When the Ruddlesden-Popper form of Ca3Ti2O7 (zero applied stress) is calculated with r2SCAN+rVV10 (remark: not checked against measurements), the energy relative to 2 perovskite CaTiO3 + 1 rock-salt CaO is 139.4 meV per formula unit.